Computed values

| crystal | case | method | remark | result |
|---|---|---|---|---|
| thermal ALD of CoSi on Co/Si-terminated CoSi(100) from CoCp(CO)2, then SiH3CH3 | doses: 10 Pa for 2 s then 100 Pa for 10 s, with 5 s purges | a mean-field microkinetic model on r²SCAN+rVV10//rev-vdW-DF2 (worse than guessing on published processes) | this model missed its lab check; growth from the precursor alone may be false; the model has no sink for the precursor's carbon, so any that stays limits growth; the slab's lower magnetic state isn't used; no growth of CoSi, with solid SiC favoured; that may be false, as this functional puts deposition too far uphill | net Co growth per cycle (100 °C) 0.00 atoms/nm²; net Si growth per cycle (100 °C) 0.00 atoms/nm² |
| thermal ALD of CoSi2 on Si-terminated CoSi2(111) from Co(EtCp)2, then SiH3Cl | doses: 10 Pa for 2 s then 100 Pa for 10 s, with 5 s purges | a mean-field microkinetic model on optB88-vdW//rev-vdW-DF2 (worse than guessing on published processes) | this model missed its lab check; growth from the precursor alone may be false; the model has no sink for the precursor's carbon, so any that stays limits growth; no growth of CoSi2, with solid C favoured; that may be false, as this functional puts deposition too far uphill; not yet steady | net Co growth per cycle (300 °C) 0.11 atoms/nm²; net Si growth per cycle (300 °C) 0.22 atoms/nm² |
| cobalt thermal ALD on the Co(0001) surface by alternating Co(CO)3(NO) and HCHO pulses | doses: 10 Pa for 2 s then 100 Pa for 10 s, with 5 s purges | a mean-field microkinetic model on rev-vdW-DF2 (worse than guessing on published processes) | this model missed its lab check; may miss an oxide, with no Hubbard U; the model has no sink for the precursor's carbon, so any that stays limits growth; saturation is unsure, as dense layers rebuild the surface; no growth of Co, with solid CoN (which is unstable to its elements at 300 °C, and so stands for an impure film) favoured; that may be false, as this functional puts deposition too far uphill | net Co growth per cycle (100 °C) 0.00 atoms/nm² |